First-principles data

PtNi3GeSi3 (space group Pm, monoclinic), +1.2% biaxial strain in the (010) plane | PBEsol | lattice parameter along the a axis: 5.297 Å | length of lattice vector b: 3.394 Å | c lattice constant: 5.809 Å | crystal density: 8.396 g cm⁻³ | mean distance to the closest neighbouring atom: 2.327 Å | d_min(Ge–first shell): 2.368 Å
InGa5P3As3 (space group Cm, monoclinic), -2.25% biaxial strain in the (001) plane | LDA | harmonic mean of the directional hole effective masses: 0.161 m_e
AgCu4NiSn2 (space group R3m, rhombohedral), at 8 GPa | PET-OMat-S (machine-learned potential) | volume per atom: 14.1 Å^3/atom
α-PbO (space group P4/nmm) | rev-vdW-DF2 | maximum zone-centre phonon frequency ω_max of the modelled cell: 395.6 1/cm
Sc2InN3 (space group I4/mmm, tetragonal) | PET-MAD-S 1.6 (machine-learned potential) | volume per atom: 11.8 Å^3/atom
ordered Ge0.2Si0.8 (space group Cm, monoclinic), +0.5% biaxial strain in the (100) plane | PBE | lattice parameter along the a axis: 12.96 Å | length of lattice vector b: 3.931 Å | c lattice constant: 9.621 Å | crystal density: 2.887 g cm⁻³ | mean distance to the closest neighbouring atom: 2.384 Å | d_min(Ge–first shell): 2.422 Å
SbTaAs2F2 (space group P-6m2, hexagonal) | LDA+U | density of states N(E) averaged over approximately E_F ± 0.2 eV: 0.278 states/eV per atom
TaRuSe4 (space group P21/c) | PBEsol | theoretical electronic band gap: 0.00 eV
BaAl2SnO6 (space group R32), at 3 GPa | PBEsol (remark: doubtful: the gap is so narrow that the bands may be inverted) | electron effective mass m*: 0.17 m_e
BaSr2Ti3O9 (space group P-3m1) | mBJ | harmonic mean of the directional hole effective masses: 1.361 m_e
GaTe, sheet | PBE+D3 | theoretical electronic band gap: 1.54 eV
FePt2Ni (space group Pmmm, orthorhombic), -2.4% uniaxial strain along [001] | MACE-MPA-0 (machine-learned potential) | volume per atom: 13.7 Å^3/atom